When D022 TaNi3 (-1.2% equibiaxial strain in (001)) is calculated with WC, the DOS within ~0.2 eV of EF is 0.366 states/eV per atom and the ⟨vF⟩ is 4.441 10⁵ m/s.

We ran DFT-PBEsol on ZrIrCuIn [F-43m] and found that its DOS within ~0.2 eV of EF is 0.699 states/eV per atom, its ⟨vF⟩ is 3.728 10⁵ m/s, its Voigt–Reuss–Hill shear modulus is 41.33 GPa, its Young's modulus (Voigt–Reuss–Hill average) is 114.7 GPa, its stiffness matrix element C11 is 192.8 GPa and its stiffness matrix element C12 is 158.4 GPa.

When orthorhombic B5P2As2Sb [Imm2, #44] is calculated with DFT-PBEsol, the volume per atom is 13.5 A^3/atom.

When orthorhombic YSc2GaN4 [Cmmm, #65] is calculated with DFT (r2SCAN), the longest Ga bond length in the first coordination shell is 2.309 Å.

We ran HISS on trigonal SrMgPd2Zn2 [P-3m1, #164] and found that its frequency of the lowest Γ-point optical mode (negative values denote imaginary frequencies) is 53.31 1/cm.

We ran r2SCAN+D3(BJ) on tetragonal ordered In0.4Ga0.6Sb [I-4m2, #119] and found that its ΔEf is -0.19 eV atom⁻¹.

When KBiSTe [R3m] is calculated with DFT (LDA) (remark: without LO-TO splitting), the highest phonon wavenumber at q = 0 (without LO–TO splitting) is 211 1/cm.

When monoclinic ScGe2SbSe4S [Cm, #8] is calculated with RPA@r2SCAN (remark: doubtful: the cell and its end members may not have kept one structure), the alloy formation enthalpy from the Cm parent compounds ScGe2SbSe5 and ScGe2SbS5 is 2.349 meV per atom.

We ran rVV10 on V3S2Se4 [P-3m1] and found that its ΔEf is -0.75 eV atom⁻¹.

We ran DFT (r2SCAN) on hexagonal ordered Si0.5Ge0.5 [P63mc, #186] and found that its density is 3.927 g/cm3, its mean NN distance is 2.397 Å, its lattice parameter a is 3.913 Å, its unit-cell parameter c is 12.85 Å and its mean distance d_avg of the 4 nearest atoms from the Si site is 2.400 Å.

We ran rVV10 on tetragonal NOClF4 [I4cm, #108] (at 4.5 GPa) and found that its calculated electronic band gap is 2.20 eV.

We ran hybrid DFT (HSE06) on trigonal ZrNi2As2 [P-3m1, #164] and found that its frequency of the lowest Γ-point optical mode (negative values denote imaginary frequencies) is 92.38 1/cm.

When ZnO [P42/mnm] is calculated with DFT (r2SCAN) (remark: doubtful: two programs disagree under PBEsol), the mean clamped-ion dielectric constant is 4.202 and the mean long-wavelength refractive index is 2.050. Experiment gives ZnO (wurtzite, P63mc) an electronic permittivity of 3.7 (298 K) and a refractive index of 2.029 (one of two listed values).

We ran PBEsol+D3(BJ) on trigonal ordered Cd0.375Hg0.625S0.75Se0.25 [P3m1, #156] and found that its calculated electronic band gap is 0.00 eV.

We ran DFT-PBEsol on cubic LiRhNiIn [F-43m, #216] and found that its calculated electronic band gap is 0.00 eV.

When rhombohedral BeZn3Te4 [R3m, #160] (+6.75% shear, axes [1-100] and [0001]) is calculated with HISS+SOC, the calculated lowest direct band-gap energy E_dir is 2.541 eV.